With harmonic transition-state theory on r2SCAN+rVV10//rev-vdW-DF2, we obtain for the reaction Ir(MeCp)(chd)* + H* → Ir(chd)* + MeCpH* on Ir(211) (MeCpH: 1-methylcyclopentadiene, chd: 1,3-cyclohexadiene) (remark: the same calculation in rev-vdW-DF2 missed its lab check on barriers; the saddle is only one stage's, and another may be higher; DFT didn't follow the whole path) a log10 k_fwd (s⁻¹ per site, unit coverages) at 200 °C of -12.1, a log10 k_fwd (s⁻¹ per site, unit coverages) at 300 °C of -7.7, a log10 k_fwd (s⁻¹ per site, unit coverages) at 400 °C of -4.7 and a log₁₀(k_−1/s⁻¹), reverse step, per site with θ = 1 for each reacting adsorbate, T = 300 °C of -16.1.